According to GGA-PBEsol, Ti2CSn MAX phase (P63/mmc) has a density of states within about 0.2 eV of the Fermi energy of 0.459 states/eV per atom. At the DFT-LDA level, A15 Nb3Ir ((111) biaxial strain, ε = +2.4%) shows a density of states within about 0.2 eV of the Fermi energy of 0.717 states/eV per atom. According to mBEEF, BaRhIrSn2 (I-4m2) ((100) biaxial strain, ε = +1.2%) has a density of states within about 0.2 eV of the Fermi energy of 0.348 states/eV per atom. At the DFT-LDA level, RuCuP (F-43m) (same cell size and shape as RuPtP) shows a density of states within about 0.2 eV of the Fermi energy of 0.526 states/eV per atom and a Fermi velocity averaged over the Fermi surface of 5.884 10⁵ m/s. According to r²SCAN, CaCu4In (F-43m) has a density of states within about 0.2 eV of the Fermi energy of 0.432 states/eV per atom. At the rev-vdW-DF2 level, SiGe2C (P3m1) shows a density of states within about 0.2 eV of the Fermi energy of 0.285 states/eV per atom. According to HSE, TlInS (C2/m) has a density of states within about 0.2 eV of the Fermi energy of 0.087 states/eV per atom. According to GGA-PBEsol, niobium monosulfide (I41md) has a density of states within about 0.2 eV of the Fermi energy of 0.553 states/eV per atom, a Fermi velocity averaged over the Fermi surface of 4.714 10⁵ m/s, a shear modulus (VRH average) of 105.2 GPa, a VRH Young's modulus of 268.6 GPa, a ΔE relative to the NiAs-type structure of 5.49 meV/atom and a ν (Hill average) of 0.277.